formula & symmetry & system & method & remark & result & measured \\
\hline
triclinic Cu3Ag3O2 & #1 & - & MACE-MPA-0 (machine-learned potential) & - & S-wave velocity of the polycrystalline material 1.781 km s⁻¹; Debye temperature derived from elastic moduli 251.8 K & - \\
tetragonal Ta4Rh5In(1 1 0) surface & #123 & 4.1 Å film & WC & doubtful: it includes the strain energy of another functional's geometry & surface energy γ 2.50 J m-2 & - \\
tetragonal Ti4MnCu & #123 & neutral antisite copper on the manganese sublattice (Cu_Mn), 24-atom cell & PBEsol+DMFT & - & maximum PM-phase persistent d-shell moment 0.354 μB; maximum short-time (τ = 0) d-shell moment 1.864 μB & - \\
monoclinic FeNbO4 & #12 & substitutional fluorine on the oxygen site (F_O) (site 2 of 4), 1 in 24 & DFT-r2SCAN & not the ground state & computed maximum gap around the Fermi energy 0.844 eV; computed energy gap between occupied and unoccupied states 0.106 eV & undoped FeNbO4 (phase not stated): optical gap 2.05 eV (indirect, photoelectrolysis quantum efficiency) \\
orthorhombic Ca2RhPdSn4 & #38 & substitutional manganese on the rhodium site (Mn_Rh), 1 in 4 & DFT-r2SCAN & - & DOS within ~0.4 eV of E_F 0.376 states/eV per atom; degree of spin polarisation around E_F -7.08 %; cell spin magnetic moment 3.708 μB; highest spin magnetic moment among all atomic sites 3.963 μB & - \\
monoclinic Hf3SnS4Se2Te2 & #8 & - & rev-vdW-DF2 & - & DOS within ~0.4 eV of E_F 0.220 states/eV per atom; mixing energy relative to Hf2S2SeTe and Sn2S2SeTe in the Pm structure 19.82 meV atom⁻¹ & - \\
orthorhombic Cd5S3Se2 & #71 & neutral sulfur monovacancy (V_S) (site 2 of 2), 30-atom cell, from the pure elements & DFT-r2SCAN & - & E_form 2.74 eV & - \\
Sb4SeTe5 & Imm2 & neutral Sb vacancy (site 2 of 4), 30-atom cell, from the pure elements & DFT-HSE06 & doubtful: it includes the strain energy of another functional's geometry & E_form -1.14 eV & - \\